First-principles data

[transition-state theory on optB88-vdW//r2SCAN+rVV10] a-HfO2 slab with 6.7 surface OH per nm², tetrakis(dimethylamido)hafnium adsorbed on a full inhibitor layer of dichlorodimethylsilane (bound by SiMe2Cl2 + H* → SiC2H6Cl* + HCl; 3.3 per nm²), less one molecule per cell,, 1.19 nm² of surface per supercell (remark: not checked against measurements; one patch of a glass that a learned potential made; with estimated vibrations): Arrhenius parameter E_a of molecular desorption at 250 °C = 0.88 eV, decadic logarithm of the molecular desorption rate constant in s⁻¹ at 150 °C = 8.6, decadic logarithm of the molecular desorption rate constant in s⁻¹ at 250 °C = 10.6, decadic logarithm of the molecular desorption rate constant in s⁻¹ at 350 °C = 12.0
[transition-state theory on rev-vdW-DF2//r2SCAN+rVV10] W(110) (clean surface), reaction [C4H9S]* + Mo(PhEt)2 → [C4H9S]Mo(PhEt)* + PhEt (Mo(PhEt)2 = bis(ethylbenzene)molybdenum) at a full inhibitor layer of butanethiol (bound by BuSH → C4H9S* + ½ H2; 6.1 per nm²), 1.48 nm² slab cell, gas phase at 10 Pa (remark: not checked against measurements; from a constrained structure, not a true saddle; its electronic state is in doubt; with estimated vibrations): log10 of the first-order rate constant for reaction of the adsorbed species, in s⁻¹, at 250 °C = -82.6
[RPBE//r2SCAN+rVV10] Ru(0001), with a quarter layer of O in hcp hollows (2×2), reaction Hf(MeCp)2Me(OMe) → Hf(MeCp)2Me* + OMe* (Hf(MeCp)2Me(OMe) = methoxo(methyl)bis(methylcyclopentadienyl)hafnium), 1.01 nm² cell (remark: not checked against measurements): reaction energy before product desorption, relative to the separated reactants = 1.46 eV
[optB88-vdW//r2SCAN+rVV10] clean TiN(100), reaction [C3H5O]* + Ru(tmm)(CO)3 → [C3H5O]Ru(tmm)(CO)2* + CO (Ru(tmm)(CO)3 = tricarbonyl(trimethylenemethane)ruthenium) at a full inhibitor layer of acetone (bound by acetone → C3H5O* + ½ H2; 3.4 per nm²), 1.78 nm² of surface per supercell (remark: not checked against measurements; a higher saddle may lie on the way; from a constrained structure, not a true saddle; the constraint may raise the top; the true top may be higher): transition-state energy relative to the separated reactants = 2.12 eV